DFT results

a-HfO2 (6.7 OH/nm²), reaction [C6H5FN]* + HfCl4 → Cl* + [C6H5FN]HfCl3 at a full inhibitor layer of FC6H4NH2 (bound by FC6H4NH2 + OH* → C6H5NF* + H2O; 3.3 per nm²), less one molecule per cell,, 1.19 nm² supercell
functional: optB88-vdW//r2SCAN+rVV10
remark: not checked against measurements; from a constrained structure, not a true saddle; one patch of a glass that a learned potential made
transition-state energy (relative to the separated reactants): -1.25 eV
activation barrier (from the adsorbed state): 1.31 eV

NH2-functionalized α-cristobalite SiO2(101) (4.9 groups nm⁻²), reaction Mo(CO)6 → Mo(CO)5* + CO, 1.63 nm² supercell, gas pressure 10 Pa
functional: transition-state theory on optB88-vdW//r2SCAN+rVV10
remark: r2SCAN+rVV10 missed its lab check on sticking probabilities; the slab has a lower form; the surface is metastable, as it has a lower form
Arrhenius activation energy of the reaction from the adsorbed state (250 °C): 1.04 eV
log10 of the rate constant of the reaction from the adsorbed state in s⁻¹ (250 °C): 2.7
log10 of the reverse rate constant in s⁻¹ (250 °C): 6.3
log10 of the reaction probability per collision (250 °C): -9.0